Simulation summary

Within revPBE, orthorhombic Hg4SSeTe2 (space group Pmm2) is found to have a density of states N(E) averaged over approximately E_F ± 0.2 eV of 0.500 states/eV per atom. Within WC, Os2HgZn4Ga (space group R-3m) is found to have a density of states N(E) averaged over approximately E_F ± 0.2 eV of 0.419 states/eV per atom.